We ran r²SCAN on H interstitial (H_i) near the interface, o-Hf0.5Zr0.5O2(100) on a-Al2O3 (0.1 Å inside a-Al2O3 from interface 1, coordinated by 1 O (q = +1) or 2 Al (q = -1)) (remark: one site in one model; shallow levels aren't counted; its depth differs with its charge) and found that its stable charge state with the Fermi level at the VBM of orthorhombic Hf0.5Zr0.5O2 is 1 e and its lowest-formation-energy charge state at the CBM of orthorhombic Hf0.5Zr0.5O2 is -1 e.